First-principles data

formula & space group & system & functional & remark & result & experiment \\
\hline
PtNi2CuAl2 & P4mm & - & MACE-MPA-0 (machine-learned potential) & - & formation energy -0.44 eV/atom & - \\
CaMgMo$_{2}$O$_{8}$ & P422 & - & HSE06 & - & volume 11.8 Å³/atom & - \\
InAu$_{2}$SbBi$_{2}$ & - & thin (11$\bar{2}$0)-oriented layer, film thickness ~9 Å, plane indexed on the ordered lattice, Al replacing the outermost In atoms & PBEsol & - & work function 4.18 eV & - \\
Cr2AlC & R-3m & (11-20) surface, 5.6 Å film & HSE12s & - & density of states within about 0.2 eV of the Fermi level 0.291 states/eV per atom; spin polarisation near the Fermi level 6.42 %; largest spin moment on one atom 3.060 μB & - \\
tetragonal SrTiO3 & I4/mcm & F substituting for O (6-fold site), 4.17% F & EV93 & doubtful: the moment doesn't fit the electron count, so bands are partly filled on this k-mesh & net spin moment of the cell 0.603 μB; largest spin moment on one atom 0.110 μB & - \\
Sr$_{2}$IrAuIn$_{4}$ & Amm2 & neutral missing gold atom (v$_{Au}$), 32-site supercell, all Δμ = 0 relative to the elemental phases & optPBE-vdW & doubtful: it includes the strain energy of another functional's geometry & formation energy 1.42 eV & - \\
ordered Mg$_{0.5}$Cd$_{0.5}$S(010) surface & Pmmn & slab thickness = 7.9 Å & HSE06 & - & mean distance to the nearest neighbour 2.599 Å; distance between the film's outermost nuclei 5.424 Å; shortest distance between two atoms 2.495 Å & - \\
IrP$_{2}$ (iridium diphosphide) & P2$_{1}$/c & - & HSE06 & - & computed widest gap near the Fermi level 1.284 eV; computed gap between filled and empty levels 1.284 eV & optical gap = 1.1 eV (arsenopyrite, single crystal, 295 K, contains 0.24 wt% Sn and 0.006 wt% Cu, optical absorption) \\
Co$_{10}$Ni$_{5}$Pt & Immm & - & MACE-MPA-0 (machine-learned potential) & - & volume 11.3 Å³/atom & - \\
TaW$_{2}$S$_{4}$Se$_{2}$ & Cm & neutral missing sulfur atom (v$_{S}$) (site 2 of 4), 27-site supercell, all Δμ = 0 relative to the elemental phases & MACE-MPA-0 (machine-learned potential) & doubtful: it includes the strain energy of another functional's geometry & formation energy 2.61 eV & - \\
RbCrC$_{2}$O$_{6}$ & R$\bar{3}$ & neutral missing chromium atom (v$_{Cr}$), calculated in a cell of 40 atoms & LDA & - & net spin moment of the cell 6 μB; largest spin moment on one atom 2.336 μB & - \\
In4Ga2As3Sb3 & P1 & Zn substituting for Ga (next to 1 As and 3 Sb), 1 in 6 & r2SCAN & - & lattice constant a 4.340 Å; lattice constant b 8.754 Å; lattice constant c 9.795 Å; mean distance from the doped site to its 4 nearest neighbours 2.594 Å; change in volume per atom -0.739 % & - \\
HP-Bi2O3 & P31c & Pd substituting for Bi (5-fold site), 6.25% Pd & r2SCAN & - & lattice constant a 7.727 Å; lattice constant c 6.083 Å; mean distance from the doped site to its 5 nearest neighbours 2.079 Å; change in volume per atom -0.692 % & - \\
Mg3ScPt12 & P4/mmm & neutral Sc-on-Mg antisite (site 1 of 2), 32-atom cell & r2SCAN & - & density of states within about 0.4 eV of the Fermi level 0.707 states/eV per atom & - \\
VPt$_{3}$S$_{2}$Se$_{6}$ & - & bismuth at the sulfur position (Bi$_{S}$) (next to 3 Pt) in a sheet, sublattice concentration 1/6 & HISS & doubtful: this k-mesh is coarse for a metal & work function 5.92 eV & - \\
CsAlSe$_{2}$ & C2/c & - & PBEsol & - & mean electron effective mass 0.26 m_e & - \\
LaAt$_{3}$ & - & iodine at the astatine position (I$_{At}$) (2-fold site) in a sheet, sublattice concentration 1/24 & r2SCAN & - & ionization energy 5.78 eV & - \\
Pb$_{3}$SnSe$_{4}$(010) surface & C2/m & slab thickness = 6.4 Å & r2SCAN & - & mean distance to the nearest neighbour 2.840 Å; distance between the film's outermost nuclei 4.221 Å; shortest distance between two atoms 2.689 Å & - \\
TiGeSe$_{4}$ & I4$_{1}$/a & - & PET-MAD-S 1.6 (machine-learned potential) & - & bulk modulus 85 GPa & - \\
Ru$_{2}$PtAl$_{3}$(010) surface & Cmmm & slab thickness = 12.6 Å & r2SCAN+D3(BJ) & - & work function 4.81 eV & - \\
TiSn$_{4}$S$_{9}$Se & Cm & - & r2SCAN+rVV10 & - & mean electron effective mass 0.84 m_e & - \\
Ti$_{2}$VSi$_{3}$(010) surface & Amm2 & slab thickness = 5.6 Å & r2SCAN & - & work function 4.56 eV & - \\
GaAl6P2As5 & Imm2 & neutral Al vacancy (site 1 of 6), 28-atom cell & r2SCAN & doubtful: the cell, or its vacuum, may be too small for this result & mean outward shift of the defect site's first shell of neighbours 0.300 Å; largest shift of a host atom 0.733 Å & - \\
LiMgN & F-43m & Pb substituting for Li, 1 in 16 & Hartree-Fock & doubtful & net spin moment of the cell 0.000 μB; largest spin moment on one atom 0.000 μB & - \\
CrCoP(001) surface & Pnma & slab thickness = 9.9 Å & r2SCAN & doubtful & net magnetic moment 0.91 μB/atom & - \\
SrZn$_{2}$F$_{6}$ & P$\bar{3}$1m & - & HISS & - & mean electron effective mass 0.54 m_e & - \\
ScSeCl & Pmmn & sheet, 1 layer & rVV10 & - & ionization energy 6.14 eV & - \\
MgFeAlO$_{4}$ & Imma & neutral missing magnesium atom (v$_{Mg}$), calculated in a cell of 28 atoms & PBEsol+DMFT & - & largest lasting moment of a d shell in the paramagnet 4.693 μB; largest instantaneous moment of a d shell 4.722 μB & - \\
alpha-osmium tetraphosphide(010) surface & P2$_{1}$/c & slab thickness = 18.7 Å & r2SCAN & - & surface energy 1.62 J/m2 & - \\
Sc$_{4}$Ru$_{2}$NiGa & R$\bar{3}$m & - & HSE06 & - & density of states within about 0.4 eV of the Fermi level 0.368 states/eV per atom & - \\
PtSSe & P3m1 & neutral platinum-on-selenium antisite defect (Pt$_{Se}$) (site 2 of 3), 36-site supercell, all Δμ = 0 relative to the elemental phases & rev-vdW-DF2 & - & formation energy 0.91 eV & - \\
ordered Ta$_{1.5}$Nb$_{0.5}$Mn & - & thin (110)-oriented layer, parent-cubic {110} orientation, thickness of about 9 Å, with replacement of the outermost manganese by cobalt & PBEsol & - & density of states within about 0.2 eV of the Fermi level 0.941 states/eV per atom & - \\